DFT results

Crystal & System & Method & Remark & Result \\
\hline
the reaction CCHCH2CCCHCHC* → CCH2CHC* + CCHCHC* on Rh(211) precovered with 5.6 O per nm² & 1.07 nm² cell & RPBE//rev-vdW-DF2 & the layer rearranges into a higher form than its reference, and a lower one may exist; the barrier may be too high, as the path starts above the reactants' lowest state; the saddle has no imaginary mode on a rigid slab; the surface itself rearranges; the search may have missed a lower arrangement of the layer & reverse barrier height, E$_{b}$,rev, from products at infinite separation on the surface 1.60 eV \\
elementary step CH$_{3}$OH* → CH$_{2}$OH* + H* on Cl-covered Mo(110) with 8.9 preadsorbed Cl atoms per nm² & 1.12 nm² cell & RPBE//rev-vdW-DF2 & the layer rearranges into a higher form than its reference, and a lower one may exist & reverse barrier height, E$_{b}$,rev, from products at infinite separation on the surface 0.26 eV; transition-state energy referenced to the vapour-phase reactant 2.44 eV \\
CH$_{3}$OH* + O* → CH$_{3}$O* + OH* over Ru(10-15) at an O precoverage of 8.9 per nm² & 1.35 nm² cell & optB88-vdW//rev-vdW-DF2 & the same calculation in rev-vdW-DF2 missed its lab check on clean surfaces' barriers; the layer rearranges into a higher form than its reference, and a lower one may exist; the search may have missed a lower arrangement of the layer; the top lies below the separated reactants or products & reverse barrier height, E$_{b}$,rev, from products at infinite separation on the surface 0.20 eV; transition-state destabilization relative to the clean surface, both energies referenced to the gas (positive = less stable) 0.57 eV \\
reaction CoCl2* + Si* → CoCl* + SiCl* on Co/Si-terminated CoSi(100) precovered with 13.7 Si per nm² & 1.17 nm² cell & optB88-vdW//rev-vdW-DF2 & the same calculation in rev-vdW-DF2 missed its lab check on clean surfaces' barriers; the surface itself rearranges; the layer rearranges into a higher form than its reference, and a lower one may exist; the barrier may be too high, as the path starts above the reactants' lowest state; a lower path, on which other bonds change too, may exist; the path may rise further; the barrier may be too low, as DFT didn't follow the whole path; only an estimate, as no saddle converged & reverse barrier height, E$_{b}$,rev, from products at infinite separation on the surface 1.91 eV \\
SiH$_{3}$CH$_{3}$* → SiH$_{2}$CH$_{3}$* + H* step on a NiSi(111) slab with Ni/Si termination and 1.9 Me-amd per nm² already adsorbed & 1.54 nm² cell, Me-amd: N,N'-dimethylacetamidinate & RPBE//rev-vdW-DF2 & the layer rearranges into a higher form than its reference, and a lower one may exist; the search may have missed a lower arrangement of the layer & reverse barrier height, E$_{b}$,rev, from products at infinite separation on the surface 1.49 eV \\
elementary step Si$_{3}$H$_{8}$* → SiH$_{3}$SiHSiH$_{3}$* + H* on the Si-precovered (15.8 per nm²) Si-terminated PtSi(011) surface, axes b < a < c & 1.58 nm² cell & RPBE//rev-vdW-DF2 & the surface itself rearranges; the layer rearranges into a lower form than its reference; an adsorbed state may be short-lived; the search may have missed a lower arrangement of the layer & reverse barrier height, E$_{b}$,rev, from products at infinite separation on the surface 1.90 eV \\
decomposition of chemisorbed OH into hydrogen and oxygen adatoms on Ir(211) pre-covered with 9.1 oxygen atoms per nm² & 1.09 nm² cell & optB88-vdW//rev-vdW-DF2 & the same calculation in rev-vdW-DF2 missed its lab check on clean surfaces' barriers; the layer rearranges into a lower form than its reference; the layer rearranges into a higher form than its reference, and a lower one may exist; the layer has a lower arrangement that the search missed; the search may have missed a lower arrangement of the layer & reverse barrier height, E$_{b}$,rev, from products at infinite separation on the surface 0.62 eV \\
dissociation of adsorbed Si$_{3}$H$_{8}$ into SiH$_{3}$SiH$_{2}$SiH$_{2}$* and H* on the Ru/Si-terminated (110) surface of CsCl-type RuSi at an extra Si precoverage of 14.4 nm⁻² & 0.97 nm² cell & RPBE//rev-vdW-DF2 & the surface itself rearranges & reverse barrier height, E$_{b}$,rev, from products at infinite separation on the surface 1.23 eV \\
the reaction WCl* → W* + Cl* on Si-terminated tetragonal WSi2(112) precovered with 4.8 I per nm² & 1.24 nm² cell & optB88-vdW//rev-vdW-DF2 & the same calculation in rev-vdW-DF2 missed its lab check on clean surfaces' barriers; the surface itself rearranges; the layer rearranges into a higher form than its reference, and a lower one may exist; the saddle has no imaginary mode on a rigid slab & reverse barrier height, E$_{b}$,rev, from products at infinite separation on the surface 0.27 eV \\
MoBr$_{4}$* + Si* → MoBr$_{3}$* + SiBr* on Si-terminated Mo$_{3}$Si(110) with a Si precoverage of 17.7 per nm² & 1.35 nm² cell & optB88-vdW//rev-vdW-DF2 & the same calculation in rev-vdW-DF2 missed its lab check on clean surfaces' barriers; the surface itself rearranges; an adsorbed state may be short-lived; the barrier may be too high, as the path starts above the reactants' lowest state; the search may have missed a lower arrangement of the layer; a lower path, on which other bonds change too, may exist; the barrier may be too low, as DFT didn't follow the whole path; DFT didn't follow the whole path & reverse barrier height, E$_{b}$,rev, from products at infinite separation on the surface 2.30 eV \\
CH$_{3}$* → CH$_{2}$* + H* on CoAl(110), Al/Co termination, 7.7 CH$_{3}$ per nm² precoverage & 0.91 nm² cell & optB88-vdW//rev-vdW-DF2 & the same calculation in rev-vdW-DF2 missed its lab check on clean surfaces' barriers & reverse barrier height, E$_{b}$,rev, from products at infinite separation on the surface 0.36 eV; transition-state destabilization relative to the clean surface, both energies referenced to the gas (positive = less stable) 1.02 eV \\
SiH$_{3}$Cl* dissociation into SiH$_{2}$Cl* and H* on Si-terminated TaSi$_{2}$(10-12) with 7.9 preadsorbed Br atoms per nm² & 1.53 nm² cell & optB88-vdW//rev-vdW-DF2 & the same calculation in rev-vdW-DF2 missed its lab check on clean surfaces' barriers; the surface itself rearranges; the layer rearranges into a higher form than its reference, and a lower one may exist; an adsorbed state may be short-lived; the layer has a lower arrangement that the search missed; may include a further rebuilding of the surface & reverse barrier height, E$_{b}$,rev, from products at infinite separation on the surface 1.01 eV \\